Computed values

We ran r2SCAN meta-GGA on Ti2Ru6C in Fm-3m and found that its density of states within about 0.4 eV of the Fermi energy is 0.925 states/eV per atom.